First-principles data

A neutral Ag-site vacancy (V_Ag) in AgCuIn₄ (I422) (supercell of 24 atoms) was studied in PBEsol, where its density of states within about 0.4 eV of the Fermi level equals 0.419 states/eV per atom.
RbNa3H4 (Pm-3m) was studied in PBE (remark: doubtful: the cell and its end members may not have kept one structure), where its energy of mixing from NaH and RbH in the Fm-3m structure equals 96.43 meV/atom.
A sheet of Bi2Te2Se (R-3m) (2 layers) was studied in PBE+D3, where its ionization energy equals 5.07 eV.
The (100) surface of SiGe (I-4m2) (3.9 Å film, hydrogen-capped) was studied in PBEsol, where its ionization energy equals 4.94 eV.
C₅Si₆Sn (P31m) was studied in r2SCAN, where its density equals 3.793 g/cm³, its mean distance to the nearest neighbour equals 1.845 Å, its lattice constant a equals 5.638 Å, its lattice constant c equals 5.522 Å, its mean distance from Sn to its 4 nearest neighbours equals 2.394 Å and its mean distance from C to its 4 nearest neighbours equals 1.889 Å.
Within PBEsol, a neutral O-site vacancy (V_O) (next to 1 Ge, 1 Si and 1 Sn) in GeO₈Si₂Sn (C2/m) (36 atoms per supercell, pure elements as reference) is found to have a defect formation energy of 3.99 eV.
Within LDA (VWN), a (0001) film of Ir2Ni (about 13 Å thick ({111} on the underlying cubic axes), with Rh for the outermost Ir) is found to have a density of states within about 0.2 eV of the Fermi level of 1.708 states/eV per atom, a spin polarisation near the Fermi level of -17.70 % and a largest spin moment on one atom of 0.490 μB.
Be₆S₅Te (Cm) was studied in PBEsol, where its static permittivity equals 7.8.
Within HSEsol, AsPSe₃Y₄ (P6̄m2) (remark: doubtful: it includes the strain energy of another functional's geometry) is found to have an energy of mixing from Y4As2Se3 and Y4P2Se3 in the P-6m2 structure of -7.490 meV/atom.
Within PBEsol, a neutral Cr-site vacancy (V_Cr) in Cr₂MgO₄ (I4₁/amd) (supercell of 28 atoms) is found to have a net spin moment of the cell of 2.053 μB and a largest spin moment on one atom of 2.651 μB.
Within rev-vdW-DF2, 2H-VS2 (P63/mmc) is found to have a calculated band gap of 0.00 eV.
The (110) surface of InN (F-43m) (10.6 Å film) was studied in HSE06, where its ionization energy equals 5.86 eV.
Ga₂MnTi (110) (Pmmm) (thickness t = 8.8 Å) was studied in LDA, where its density of states within about 0.2 eV of the Fermi level equals 0.900 states/eV per atom, its spin polarisation near the Fermi level equals -6.69 % and its largest spin moment on one atom equals 2.748 μB.
Within PBEsol, O-site Cl (Cl_O) (site 3 of 6) in AlInO₆Zn₃ (R3m) (doped with 4.17% chlorine) is found to have a lattice constant a of 3.262 Å, a lattice constant c of 42.38 Å, a mean distance from the doped site to its 4 nearest neighbours of 2.345 Å and a change in volume per atom of 3.005 %.
AlGaIn₂Sb₄ (112̄0) (P3m1) (thickness t = 8.9 Å) was studied in MACE-MPA-0 (machine-learned potential), where its surface energy equals 0.36 J/m2.
Within LDA, AlLuN₃Sc (010) (Imm2) (thickness t = 9.0 Å) is found to have an electron affinity of 3.42 eV.
Within PBEsol, neutral La on the In site (La_In) (site 5 of 5) in Ga₄In₅LaLu₂ (Pmm2) (supercell of 24 atoms) is found to have a mean outward shift of the defect site's first shell of neighbours of 0.056 Å and a largest shift of a host atom of 0.307 Å.
MoSi₈Ta₂Ti₄W (Amm2) was studied in SCAN (remark: doubtful: it includes the strain energy of another functional's geometry), where its energy of mixing from Ti2TaMoSi4 and Ti2TaWSi4 in the Pmm2 structure equals -0.399 meV/atom.
Hf₃O₈Zr (Amm2) was studied in HSE06, where its calculated widest gap near the Fermi level equals 6.041 eV and its calculated gap between filled and empty levels equals 6.041 eV.
Within PBE, GeHf₃Rh₃Si₂ (P3) is found to have a density of states within about 0.4 eV of the Fermi level of 0.571 states/eV per atom.
Within PBE, a neutral Sn-site vacancy (V_Sn) in GeO₆SnZn₂ (R3) (40 atoms per supercell, pure elements as reference) is found to have a defect formation energy of 8.70 eV.
Within PBEsol, N₂TiZr (110) (P4/mmm) (thickness t = 8.9 Å) is found to have a work function of 2.48 eV.
Within PBEsol, Cd₂HgSe₅Zn₂ (Cm) is found to have an energy of formation of -0.50 eV/atom.
A neutral H-site vacancy (V_H) in HLi (R3̄m) ((111)-oriented, in-plane biaxial strain of -2.4%, supercell size 54 atoms) was studied in LDA, where its net spin moment of the cell equals 1 μB and its largest spin moment on one atom equals 0.090 μB.
Within PBE+D3(BJ), CdHgSe₂ (112̄0) (P3m1) (thickness t = 8.8 Å) is found to have an ionization energy of 5.67 eV.
Within r2SCAN, a neutral Zr vacancy in ZrTaIr2Si2 (Pmn21) (24-atom cell) is found to have a mean outward shift of the defect site's first shell of neighbours of -0.053 Å and a largest shift of a host atom of 0.212 Å.
BaP₂Ru₂ (101) (I4/mmm) (thickness t = 7.6 Å) was studied in PBEsol, where its density of states within about 0.2 eV of the Fermi level equals 0.771 states/eV per atom.
Within PBE, C₂GeSn₃ (P3m1) is found to have a density of states within about 0.4 eV of the Fermi level of 0.191 states/eV per atom.
Within PBEsol, P-site Si (Si_P) in Al₂NP (P3m1) (1 of 9 replaced) is found to have a lattice constant a of 3.429 Å, a lattice constant c of 5.869 Å, a mean distance from the doped site to its 4 nearest neighbours of 2.350 Å and a change in volume per atom of 0.002 %.
TiRuNiAl (P4mm) was studied in PBEsol, where its lattice constant a equals 3.037 Å and its lattice constant c equals 5.693 Å.
Within PBE, Zr2MoRh3 (R-3m) (under -1.5% of biaxial strain in the (0001) plane ({111} on the underlying cubic axes)) is found to have a density of states within about 0.4 eV of the Fermi level of 0.911 states/eV per atom.
CoPW (Pnma) was studied in PET-OMAD-S (machine-learned potential), where its volume equals 11.9 Å³/atom.